Computed values

Compound	Space group	Functional	ΔE$_f$ [eV atom⁻¹]
NaKHCl	#119	RPBE	-0.92